formula & space group & method & elastic constant C44 [GPa] \\
\hline
FeMnCr4B4 & P4/m & SevenNet-l3i5 (machine-learned potential) & 207.2 \\